Calculated properties

formula	system	functional	remark	decadic logarithm of the molecular desorption rate constant in s⁻¹ at 150 °C	decadic logarithm of the molecular desorption rate constant in s⁻¹ at 250 °C
amorphous SiO2 with 4.1 OH/nm²	tetrakis(tert-butoxo)hafnium adsorbed on a full inhibitor layer of trimethoxy(propyl)silane (bound by Si(nPr)(OMe)3 + H* → SiC5H13O2* + CH4O; 2.8 per nm²), 1.45 nm² cell	transition-state theory on ωB97M-V//r2SCAN+rVV10	not checked against measurements; one patch of a glass that a learned potential made; the slab has a lower form; with estimated vibrations	10.0	12.1